r2SCAN predicts that a Ge dangling bond (backed by three O) near the interface of GeO2 on Ge(001) (3.7 Å into the amorphous GeO2 from interface 2, total charge 0, reaction: Ge-H + NH3 → Ge-NH2 + H2) (remark: one path at one site in one model; the bonds that change differ from those named; the products have a lower arrangement; not checked against measurements) has an energy of the final state relative to the neutral passivated site alone and NH3 in the gas of 0.36 eV.